Formula	Space group	Case	Method	Remark	Result
Lu5Se4P	I4/mmm	-	SOGGA11	-	mean atomic volume 22.4 Å^3/atom
V2Sc2O7	C2/m	non-spin-polarized	r2SCAN	-	energy difference E − EFM (reference initialized as FM) 419.9 meV per V atom
FeAl2B2	P4/mbm	-	PBEsol	-	total magnetic moment per atom 0.02 μB per atom
Bi2SrBaO6	Cm	-	MS1	-	onset of the high-absorption region (α ≥ 10/μm) 0.990 eV; reflectance (589 nm) 11.67 %; real refractive index (589 nm) 1.949; extinction coefficient at 589 nm 0.361; real refractive index (193 nm) 1.824; extinction coefficient at 193 nm 1.287
Rb2AsGeH	P21/m	-	r²SCAN+rVV10	-	computed energy gap 0.56 eV
SnIn3Ag8	R3m	-	r2SCAN	-	density ρ 9.119 g/cm³; mean nearest-neighbour distance 2.916 Å; length of lattice vector a 5.555 Å; c-axis lattice parameter 27.11 Å; mean distance d_avg of the 6 nearest atoms from the Ag site 2.774 Å
CrSCl	P3m1	pressurized to 2 GPa	LDA	-	mean atomic volume 17.1 Å^3/atom
Ni5Pd4Fe4	I4/m	-	r2SCAN	-	total magnetic moment per atom 1.34 μB per atom
Cu3Cr	Pm-3m	-	LAK	not the ground state	enthalpy of formation 0.16 eV atom⁻¹
Mo8Cr	I4/mmm	-	PBEsol	-	mean atomic volume 14.9 Å^3/atom
FeSm2Ge4	Amm2	-	HSE06	-	mean atomic volume 21.1 Å^3/atom
BaEuAg2Cu2Ge4	C222	+2% uniaxial strain along [001]	r2SCAN	-	mean atomic volume 20.6 Å^3/atom